Compound & Space group & Method & Result \\
\hline
Na$_2$Mn(SO$_4$)$_2$ & C2/c, No. 15 & r2SCAN+U & largest spin moment within a sphere 4.28 μB \\
PdVS$_2$ & R-3m, No. 166 & DFT (r2SCAN) & largest spin moment within a sphere 0.91 μB \\
LaMn$_6$Ga$_2$Sn$_4$ & P6/mmm, No. 191 & DFT (r2SCAN) & largest spin moment within a sphere 3.75 μB \\
kullerudite (nickel diselenide) & - & DFT (r2SCAN) & largest spin moment within a sphere 1.18 μB; best other order less best altermagnet -22 meV per magnetic atom \\
AcMo$_3$(BO$_3$)$_4$ & R32, No. 155 & r2SCAN+U & largest spin moment within a sphere 1.75 μB \\
RbVOF$_3$ & Pbam, No. 55 & r2SCAN+U & largest spin moment within a sphere 0.73 μB; best other order less best altermagnet -7.8 meV per magnetic atom \\
Ti$_9$NbAl$_2$ & P4/mmm, No. 123 & DFT (r2SCAN) & largest spin moment within a sphere 0.45 μB; mean spin splitting in the top 1 eV of filled states 0.036 eV; mean spin splitting in the bottom 1 eV of empty states 0.034 eV; largest spin polarisation of a current 6 %; best other order less best altermagnet -12 meV per magnetic atom \\
Mn$_3$As$_2$ & C2/m, No. 12 & DFT (r2SCAN) & largest spin moment within a sphere 4.09 μB \\
Sr3Th3NpN8 & R-3m & DFT (r2SCAN) & largest spin moment within a sphere 1.15 μB \\
Cu$_4$O(PO$_4$)$_2$ & P-1, No. 2 & r2SCAN+U & largest spin moment within a sphere 0.74 μB \\
Mn$_3$S$_4$ & P-1, No. 2 & DFT (r2SCAN) & largest spin moment within a sphere 4.04 μB \\
lithiophorite (LiMn$_3$Al$_2$O$_6$(OH)$_6$) & - & r2SCAN+U+rVV10 & largest spin moment within a sphere 3.37 μB \\
Ag2Cr2GeS6 & C2/m & DFT (r2SCAN) & largest spin moment within a sphere 2.66 μB \\
InRuO$_4$ & P2$_1$/c, No. 14 & DFT (r2SCAN) & largest spin moment within a sphere 1.43 μB; best other order less best altermagnet -0.9 meV per magnetic atom \\
Mg$_{14}$CrZn & P-6m2, No. 187 & DFT (r2SCAN) & largest spin moment within a sphere 4.10 μB \\
LaCr$_2$P$_2$ & I4/mmm, No. 139 & DFT (r2SCAN) & largest spin moment within a sphere 2.79 μB \\
Zr$_2$VSi$_2$ & P4/mbm, No. 127 & DFT (r2SCAN) & largest spin moment within a sphere 1.38 μB; best other order less best altermagnet -61 meV per magnetic atom \\
NaAg$_2$AcF$_8$ & I422, No. 97 & DFT (r2SCAN) & largest spin moment within a sphere 0.58 μB; best other order less best altermagnet -2.7 meV per magnetic atom \\
CeSbTe & P4/nmm, No. 129 & r2SCAN+rVV10 & largest spin moment within a sphere 0.93 μB \\
Mg$_2$Ti & P-3m1, No. 164 & DFT (r2SCAN) & largest spin moment within a sphere 0.34 μB \\
V$_3$Cr$_2$Ga & P4/mmm, No. 123 & DFT (r2SCAN) & largest spin moment within a sphere 1.57 μB \\
TiNbPt$_6$ & P4/mmm, No. 123 & DFT (r2SCAN) & largest spin moment within a sphere 0.36 μB \\
Tl$_3$Cu$_2$CdF$_9$ & C2, No. 5 & r2SCAN+U & largest spin moment within a sphere 0.80 μB; best other order less best altermagnet -4.3 meV per magnetic atom \\
Mg3MnSe4 & Pmn21 & r2SCAN+rVV10 & largest spin moment within a sphere 4.32 μB; best other order less best altermagnet -1.9 meV per magnetic atom \\